Computed values

beta-Cu3V2O8
functional: r²SCAN
hole mass along the b-axis: 1.8 m_e
hole band mass in a direction inclined at 30° to [100]: 2.0 m_e
m_h at 30° to the (001) plane normal: 10 m_e

Cs3Mn2O4 (space group P21/c, No. 14)
functional: r2SCAN+U
hole mass along the b-axis: 3.3 m_e

La4Zr3O12 (space group P-1)
functional: r²SCAN
hole effective mass at 32° from the normal to the bc plane: 2.9 m_e
hole band mass in a direction inclined at 44° to [100]: 7.0 m_e
hole effective mass at 29° from the c axis: 14 m_e

RbMn2PuCl8 (space group R32, No. 155)
functional: r2SCAN+U+rVV10
m* of holes parallel to the (001) plane: 45 m_e

SiC3H9Cl (space group P21/m, No. 11)
functional: r2SCAN+rVV10
hole mass along the b-axis: 2.9 m_e
m_h at 17° to the (001) plane normal: 5.4 m_e
hole band mass in a direction inclined at 17° to [100]: 8.9 m_e

NaYGeCl6 (space group P-31c, No. 163)
functional: r2SCAN+rVV10
m* of holes parallel to the (001) plane: 7.6 m_e

CsNa2WBr8 (space group P-1)
functional: r2SCAN+U+rVV10
effective hole mass along a direction 9 degrees from the crystallographic b axis: 1.3 m_e
hole mass 20° off [10−1]: 10 m_e
hole mass 21° off [101]: 31 m_e

Y2CrO6 (space group C2/c, No. 15)
functional: r²SCAN
hole mass along the b-axis: 1.9 m_e
hole effective mass at 6° from the c axis: 3.0 m_e
hole effective mass at 6° from the normal to the bc plane: 13 m_e

YCo3O6 (space group C2/m, No. 12)
functional: r2SCAN+U
hole effective mass at 5° from the c axis: 3.0 m_e
effective mass of holes in the plane normal to that direction: 2.8 m_e

Nb3SeBr7 (space group P3m1, No. 156)
functional: r2SCAN+rVV10
m* of holes parallel to the (001) plane: 6.8 m_e
c-axis hole mass m_h,c: 6.9 m_e

BaLa2Cr2TiO9 (space group Cmmm, No. 65)
functional: r2SCAN+U
hole effective mass along a: 2.9 m_e
c-axis hole mass m_h,c: 4.9 m_e
hole mass along the b-axis: 6.3 m_e

BaScBSe4 (space group P21/m)
functional: r²SCAN
hole mass along the b-axis: 0.28 m_e
m_h at 6° to the (001) plane normal: 2.0 m_e
hole band mass in a direction inclined at 6° to [100]: 4.2 m_e

BaLa2Se4 (space group Cmcm, No. 63)
functional: r2SCAN+rVV10
c-axis hole mass m_h,c: 0.60 m_e
hole mass along the b-axis: 4.8 m_e
hole effective mass along a: 4.8 m_e

Rb2Er2PaS6 (space group C2/m, No. 12)
functional: r2SCAN+rVV10
hole band mass in a direction inclined at 2° to [100]: 34 m_e

Rb2TlNiF6 (space group R-3, No. 148)
functional: r2SCAN+U
m* of holes parallel to the (001) plane: 1.4 m_e

CsGeI3 (space group R3m)
functional: r2SCAN+rVV10
m* of holes parallel to the (001) plane: 0.15 m_e
c-axis hole mass m_h,c: 0.098 m_e

K2Sb(SO4)F3 (space group P212121, No. 19)
functional: r²SCAN
hole effective mass along a: 5.1 m_e
c-axis hole mass m_h,c: 32 m_e

C6H16Cl6N4O4Re (space group P-1, No. 2)
functional: r2SCAN+rVV10
hole effective mass at 13° from the normal to the bc plane: 10 m_e
hole mass 20° off [011]: 20 m_e
hole mass 15° off [01−1]: 35 m_e

Rb2VCl5 (space group Fmm2)
functional: r2SCAN+U+rVV10
hole mass along the b-axis: 5.8 m_e
c-axis hole mass m_h,c: 10 m_e

Y2H4S (space group R-3m, No. 166)
functional: r²SCAN
m* of holes parallel to the (001) plane: 0.11 m_e
c-axis hole mass m_h,c: 1.6 m_e

SrPtOsO6 (space group P312)
functional: r²SCAN
m* of holes parallel to the (001) plane: 5.4 m_e
c-axis hole mass m_h,c: 7.2 m_e

LiEuNiF6 (space group P-31c, No. 163)
functional: r2SCAN+U
m* of holes parallel to the (001) plane: 15 m_e
c-axis hole mass m_h,c: 13 m_e

Na3Y3NpS8 (space group R-3m)
functional: r²SCAN
m* of holes parallel to the (001) plane: 9.0 m_e

ScInS2 (space group R3m, No. 160)
functional: r²SCAN
m* of holes parallel to the (001) plane: 0.79 m_e
c-axis hole mass m_h,c: 0.16 m_e

Cu2ZnTeO6 (space group C2/c, No. 15)
functional: r²SCAN
hole effective mass at 5° from the normal to the bc plane: 3.2 m_e
hole effective mass at 5° from the c axis: 6.0 m_e
hole mass along the b-axis: 13 m_e

RuSeS (space group Pmn21, No. 31)
functional: r²SCAN
hole mass along the b-axis: 0.69 m_e
c-axis hole mass m_h,c: 1.1 m_e
hole effective mass along a: 2.0 m_e

TlCuPdCl6 (space group C2, No. 5)
functional: r2SCAN+rVV10
hole mass 5° off [10−1]: 1.1 m_e
hole mass 7° off [101]: 4.2 m_e
hole mass along the b-axis: 16 m_e

orthorhombic perovskite NdRhO3
functional: r²SCAN
hole mass along the b-axis: 1.3 m_e
hole effective mass along a: 2.8 m_e
c-axis hole mass m_h,c: 3.1 m_e

SrGa2Se2S2 (space group Cccm, No. 66)
functional: r2SCAN+rVV10
c-axis hole mass m_h,c: 0.40 m_e
hole effective mass along a: 1.2 m_e
hole mass along the b-axis: 4.3 m_e

SrFeF5 (space group P21/c, No. 14)
functional: r2SCAN+U
hole mass along the b-axis: 6.4 m_e

C14H8N2 (space group P21/c, No. 14)
functional: r2SCAN+rVV10
hole band mass in a direction inclined at 12° to [100]: 3.1 m_e
hole mass along the b-axis: 4.0 m_e
m_h at 12° to the (001) plane normal: 8.9 m_e

CsBiCdTe3 (space group Cmcm, No. 63)
functional: r2SCAN+rVV10
hole effective mass along a: 0.35 m_e
hole mass along the b-axis: 0.77 m_e
c-axis hole mass m_h,c: 1.8 m_e